single Sn impurity in porous organosilicate glass (SiCOH) with methyl groups numbering two-thirds of the Si atoms, charge state q = 0, arithmetic mean over cells by r²SCAN (remark: the glass is a bond-switching model) → Bader charge of Sn (at the transition state of migration) 0.38 e, net spin moment (at the transition state of migration) 0.0 μB, distance from Sn to its nearest atom (at the transition state of migration) 1.84 Å, strain energy of the glass (at the transition state of migration) 1.78 eV
Nb₄N₃ (#139), tin-for-niobium substitution (SnNb), lowest-energy inequivalent site by r²SCAN → Bader charge of Sn 0.71 e, magnetic moment of Sn 0 μB, relaxation volume 4.6 Å³, shortest Sn-N distance 2.28 Å